An O atom (bonded to 1 Ga and 2 Zn at 1.82 to 1.96 Å) in low-density amorphous InGaZnO₄ (5.24 g/cm³) (defect-free quenched configuration #7) was studied in r2SCAN meta-GGA (remark: such values missed their lab check; a learned potential made the glass), where its ¹⁷O quadrupolar coupling constant C_Q equals 3.59 MHz and its asymmetry parameter η of the electric field gradient tensor equals 0.39.